Calculated properties

Compound  Space group  Functional  Calculated smallest direct gap [eV]  observed
trigonal carborundum  P3m1, No. 156  HSE06@PBE  3.309  SiC (3C, F-43m): smallest direct gap 6.0 eV (298 K)